Ce5B2N6 [C2/m] by r²SCAN → average volume per atom 14 Å^3/atom